Calculated properties

1. OH-terminated amorphous SiO2 (4.1 OH nm⁻²), reaction [C7H17NO2Si]H* + HfCl4 → [C7H17NO2Si]HfCl3* + HCl at a full inhibitor layer of (3-aminopropyl)triethoxysilane (bound by APTES + H* → SiC7H18NO2* + C2H6O; 1.4 per nm²), lateral cell area 1.45 nm², under 10 Pa of gas: transition-state theory on r2SCAN+rVV10 (remark: not checked against measurements; from a constrained structure, not a true saddle; one patch of a glass that a learned potential made; the products lie above the transition state; the slab has a lower form; with estimated vibrations) log10(r_net / s⁻¹) per site at 150 °C, competing reactions neglected -5.3, log10(r_net / s⁻¹) per site at 250 °C, competing reactions neglected -4.0, log10(r_net / s⁻¹) per site at 350 °C, competing reactions neglected -3.2
2. low-density amorphous InGaZnO4 (5.24 g/cm³), Zn atom (with a share of the trapped electrons; neighbours O at 1.92, 1.94 and 2.02 Å; nearest metal In at 2.64 Å; 1.94 Å from the defect) at an O vacancy holding one H (charge -1; as H on metal; the missing O was bonded to 1 In, 1 Ga and 1 Zn; nearest metals In at 1.5 Å, Ga at 1.7 Å, Zn at 1.9 Å, Zn at 3.4 Å and Zn at 3.4 Å): r2SCAN meta-GGA (remark: not checked against measurements; a learned potential made the glass; metals trap two of the electrons, and in HSE06 such forms are almost never as stable as charge +1; without the cell's charged background, about 0.2 eV higher per unit of positive charge; with the core hole its sign may differ) initial-state Zn 1s binding energy relative to the average for zinc in the defect-free film 0.54 eV, initial-state Zn 1s core-level shift (CLS) from the same atom's binding energy in the pristine structure 0.83 eV
3. diamond-cubic Ge, O at a substitutional site, charge state -2, O relaxed off-center, resembling an interstitial–vacancy pair: r2SCAN meta-GGA (remark: rough, as its electronic state depends on the k-points; rough, as an atom is too loosely held to be harmonic; sensitive to a small gap between the defect's levels) smallest eigenvalue of the on-site force-constant matrix of O 0.5 eV/Å², O self-force constant in the principal direction of intermediate stiffness 3.1 eV/Å², O self-force constant along the stiffest principal axis 29.1 eV/Å²
4. antipolar orthorhombic (Pbca) ZrO2 with La on 6.25% of the cation sites, Ge on 3.12% of the cation sites and compensating vacancies on 1.56% of the O sites, stress-free, one quasi-random Zr29La2GeO63 cell: r2SCAN+rVV10 volume per cation site 34.09 Å3
5. hexagonal BN, N monovacancy, at the measured lattice, charge +1, atom: N with 3 B at 1.41 to 1.48 Å, 2.5 Å from the defect: PBEsol ΔSCF on r2SCAN geometries (remark: such values missed their lab check) change in nitrogen 1s binding energy from its perfect-crystal value 1.23 eV
6. ZrAl3 (space group Pm-3m), C in an interstitial position: r2SCAN meta-GGA point-defect relaxation volume from a 216-site supercell calculation 9.2 Å3, minimum interatomic distance between the defect atom and Al 2.02 angstrom, Q_Bader(C), defect atom -3.30 e
7. the gas-phase dissociative electron attachment e⁻ + Ru(CO)3(PMe3) → Ru(CO)3⁻ + PMe3: r2SCAN-D4//ωB97X-D3(BJ) (remark: not checked against measurements) reaction threshold energy from thermochemistry at 0 K 0.24 eV
8. SiO2 on the polar faces of GaN, Ga atom (bonded to 3 N at 1.85 to 1.87 Å; 2.3 Å from the defect's centre; 1.2 Å into the GaN from the interface at the Ga face (0001) of GaN) at a Ga dangling bond (backed by three N) with added H (charge +2; 1.1 Å into the amorphous SiO2 from the interface at the Ga face (0001) of GaN) in a stack: r2SCAN ΔSCF on HSE06 geometries (remark: atoms' shifts narrowly missed their lab check; one small model of the interface; the passivant doesn't stay bonded at the defect; a bond of the stack has broken; the defect has rebonded away from its first site) Ga 2p CLS vs. the same atom with the defect absent 2.13 eV
9. clean (111) surface of copper, dichlorobis(cyclopentadienyl)hafnium adsorbed on a full inhibitor layer of aniline (bound by aniline → C6H6N* + ½ H2; 5.4 per nm²), A = 1.48 nm² per cell: rev-vdW-DF2//r2SCAN+rVV10 (remark: not checked against measurements) adsorption energy for molecular (undissociated) adsorption, negative if favourable -0.42 eV
10. NH2/NH-terminated β-Si3N4(0001) (6.0 NH2 nm⁻², 6.0 NH nm⁻²), band of the Si-N stretch of NH2 bonded to Si (mixed with the motion of the slab's own bonds; one mode per cell) at the reacting site after the step N-H* + Hf(NEtMe)4 → N-Hf(NEtMe)3* + HNEtMe, in-plane cell area of 1.5 nm²: rev-vdW-DF2 (remark: not checked against measurements; the product may have lower forms) IIR per cell (E ⊥ surface) 0.2 km/mol
11. monoclinic HfO2, S incorporated on the O sublattice, charge +3, spin 1/2, on the O site with 3 Hf at a mean 2.08 Å, about C1 symmetry, nucleus: Hf with 7 O at 2.02 to 2.24 Å and 1 S at 3.23 Å, 3.23 Å from the atom with the most spin: r2SCAN on HSE06 geometries (remark: this charge is never the stable one) ∫(ρ↑ − ρ↓) dV over the atom's Voronoi cell 0.004 electrons
12. surface-hydroxylated m-ZrO2(-111) (4.5 OH_br/nm²), C atom (in C4H10O3P; bonded to 3 H and C) of reacted BuPO3H2 (split into C4H10O3P (on Zr) and H (on O)), at a coverage of 0.75/nm²: HSE06 ΔSCF on r2SCAN+rVV10 geometries (remark: its lab check passed, but had no case like this; other products may be lower) EB(C 1s) (adsorbate-free surface E_vac = 0, calibrated to one experimental line) 289.72 eV
13. Cu at the Σ11 (332)[1-10] symmetric tilt grain boundary in bcc Mo, 1.07 solute atoms per nm²: RPBE (remark: the same calculation in r2SCAN missed its lab check) E_seg at the most stable site (reference: most stable site in bulk Mo, negative = bound) -0.89 eV
14. C on Si's site with added H near the interface of SiO2 on the polar faces of 4H-SiC, 3.2 Å into the 4H-SiC from interface 1, the Si face, (0001), of 4H-SiC against SiO2: HSE06 hybrid DFT (remark: one site in one model; the passivant doesn't stay bonded at the defect; this method missed its lab check) isotropic part of the C-13 hyperfine tensor on the atom with the most spin, charge state 0 143.3 MHz
15. clean (100)-oriented TiN surface, reaction [C6H4N3]* + MoO2Cl2 → Cl* + [C6H4N3]MoO2Cl* at a full inhibitor layer of benzotriazole (bound by benzotriazole → C6H4N3* + ½ H2; 5.0 per nm²), less one molecule per cell,, A = 1.78 nm² per cell: r2SCAN+rVV10 (remark: not checked against measurements; an unconfirmed saddle) saddle-point energy relative to the isolated reactants 0.91 eV
16. gas-phase reaction MgCp(NEtMe) → MgCp + NEtMe: a collision-limit estimate on ωB97M(2)//PBE0-D3(BJ) (remark: not checked against measurements) log₁₀ of the upper-bound high-pressure-limit rate coefficient in s⁻¹ at 200 °C -12.8, log₁₀ of the upper-bound high-pressure-limit rate coefficient in s⁻¹ at 300 °C -7.4, log₁₀ of the upper-bound high-pressure-limit rate coefficient in s⁻¹ at 400 °C -3.6
17. aqueous-phase acidic hydrolysis of the silicon–nitrogen bond by H3O⁺ in silicon nitride modeled as the Si(NH2)3-NHSi(NH2)3 cluster, 3 added explicit waters, c(etchant) = 1 mol/L, associative path instead of the lowest path located: LC-ωPBE-D3(BJ)/SMD//B3LYP-D4 (remark: this method missed its lab check; ωB97M-V's Si-N barriers are far below those from measured etch rates) Gibbs free energy of activation ΔG‡ at 25 °C for the greatest climb from the reactants or any previously reached minimum 58.1 kJ/mol
18. Si (space group Fd-3m), substitutional Pt on the Si site at a perfect 60° dislocation, Burgers vector 1/2⟨110⟩, line along ⟨110⟩, glide plane (111), core structure: glide set, with a 5/7 ring and its core atoms paired along the line, one defect per 15.4 Å of line: r2SCAN meta-GGA shortest interatomic distance from Pt in the bulk crystal (charge state 0) 2.33 angstrom, q_Löwdin(Pt), bulk, defect charge 0 0.39 e, relaxation volume Ω_rel in the bulk for charge state 0 -2.2 Å3
19. gas-phase electron-impact dissociative ionization e + CoI(CO) → CoI⁺ + CO + 2e: r2SCAN-D4//ωB97X-D3(BJ) (remark: not checked against measurements; an electronic state is unsure) reaction threshold energy from thermochemistry at 0 K 10.37 eV
20. non-crystalline In-Ga oxide of metal composition In:Ga = 3:1, Ga atom (bonded to 4 O at 1.82 to 1.89 Å), no defects, quench #4: r2SCAN meta-GGA (remark: such values missed their lab check; a learned potential made the glass) ⁷¹Ga quadrupolar coupling constant C_Q 19.8 MHz, quadrupolar asymmetry parameter ηQ 0.51
21. Al(CH3CH(CH2)CH3)F2* → Al(CH3CH(CH2)CH3)F* + F* on the Al-terminated Al3Ta(110) surface: r2SCAN+rVV10//rev-vdW-DF2 (remark: this method puts whole depositions too far uphill) ΔEr (each adsorbed species calculated separately) 0.84 eV
22. non-crystalline In-Ga oxide of metal composition In:Ga = 1:1, O atom (neighbours Ga at 1.84 Å (which has 4 O), Ga at 1.88 Å (5 O), In at 2.24 Å (5 O); 3.86 Å from the defect) at an O vacancy (charge +2; the missing O was bonded to 2 In and 1 Ga; nearest metals In at 2.1 Å, In at 2.7 Å, Ga at 3.0 Å, Ga at 3.1 Å and Ga at 3.2 Å), 1 eV smearing, energy calibration from the experimental ZnO peak position: r2SCAN with a full core hole (remark: not checked against measurements; a learned potential made the glass; includes a lasting rearrangement of the glass) O K-edge absorption cross section at the 1st of 3 peaks 1.06 Mb, O K-edge absorption cross section at the 2nd of 3 peaks 0.86 Mb, O K-edge absorption cross section at the 3rd of 3 peaks 0.38 Mb
23. near-interface oxygen vacancy in a-HfO2/a-In2O3, a-HfO2 side, 0.0 Å from interface 1, local coordination 3 Hf + 1 In: HSE06 hybrid DFT (remark: one site in one model) integrated spin density in charge state +2 0.00 Bohr magnetons, d(Hf–Hf), shortest across the vacancy in the +2 charge state 3.42 angstrom
24. lone Ir adatom on a suspended 1H-MoS2 sheet, one layer thick, strained 6% in biaxial tension, with two nearest S vacancies on opposite surfaces: RPBE on r2SCAN+rVV10 geometries (remark: the same calculation in r2SCAN+rVV10 missed its lab check) binding energy at the global-minimum site with respect to the free atom, positive if bound 6.76 eV, ETS (through-sheet penetration, free atom = 0) -6.35 eV